We ran DFT (PBEsol) on Br8CdLi5Na (#71) and found that its cell volume per atom is 22.6 Å^3/atom.